Computed values

With our DFT code (PBE), we obtain for Ru Σ7(21-30) grain boundary with Hf a segregation energy E_seg of -2.13 eV per solute, an embrittlement energy of -0.342 eV per solute, an E_seg (weakest-bound solute) of -2.13 eV and a grain boundary excess length of 0.911 Å.
With RPBE, we obtain for the (110) surface of VRh [Cmmm] an Ead of H using RPBE of -0.68 eV, an Ead of N using RPBE of -1.32 eV and a RPBE adsorption energy of H relative to that of N of 0.64 eV.
With DFT-r2SCAN, we obtain for tetragonal Th3GeO8 [I-42m, no. 121] a magnetic moment per atom of 0.0 μB/atom.
Calculations on C in GaN with VASP (PBE) yield a defect level position above Ev of 0.4524 eV, a log10(cp) of -5.49 cm³/s, a DLTS signal peak temperature Tp of 198 K and a rate coefficient for radiative electron capture of 1.56 10⁻¹³ cm³/s.
With DFT-r2SCAN, we obtain for the (10-10) facet of rhombohedral Er3Pt4 [R-3, no. 148] a vacuum work function of 3.4 eV.
Calculations on rhombohedral La3PS3 [R3c, no. 161] with DFT-r2SCAN yield a volume of 24 Å^3/atom.
Calculations on the Mg point defect in the Al30In6N36 host with VASP (PBE+U) yield a log10(cp) of -5.67 cm³/s, a PL emission energy of 2.78 eV and a rate coefficient for radiative electron capture of 0.364 10⁻¹³ cm³/s.
When YAlO3 (perovskite, Pnma) is measured, the formation enthalpy is -3.7589 eV/atom (298 K). Calculations on hexagonal yttrium orthoaluminate [P63/mmc, no. 194] with r2SCAN+rVV10 yield a formation energy from the elements of -3.6 eV atom⁻¹.
Calculations on trigonal PbZnTeO6 [P312, no. 149] with r2SCAN+rVV10 yield a magnetic moment per atom of 0.0 μB/atom.
Calculations on the (010) surface of BaNiSn2 [Cmcm] (no spin) with DFT-r2SCAN yield a γ_surf of 0.7 J/m^2.
Calculations on tetragonal LuRhPd2 [P4/mmm, no. 123] with DFT-r2SCAN yield a volume of 16 Å^3/atom.
Calculations on the (0001) facet of C14 Laves phase ScTc2 [P63/mmc, no. 194] with DFT-PBE yield a vacuum work function of 3.0 eV.
With DFT-r2SCAN, we obtain for the (121) facet of marcasite osmium dinitride a vacuum work function of 4.9 eV.
Calculations on the type-B CoSi2/Si interface with 1/3 ML P in plane 2 and a doping concentration of 1.5 × 10²⁰ cm⁻³ with VASP (PBE) yield an n-type Schottky barrier height of 0.0912 eV, an energy depth of EF within the slab's own electronic bands of 0.00 eV and a log10 specific contact resistivity, p-type of -7.99 Ω cm².
Calculations on hexagonal Zr3Mn3BAs2 [P-62m, no. 189] with DFT-r2SCAN yield a volume of 16 Å^3/atom.
With r2SCAN+rVV10, we obtain for rhombohedral CaAlGeH [R-3m, no. 166] a crystallographic density Dx of 3.14 g/cc, an energy relative to competing phases of 40 meV atom⁻¹ and an E_coh of 3.61 eV atom⁻¹.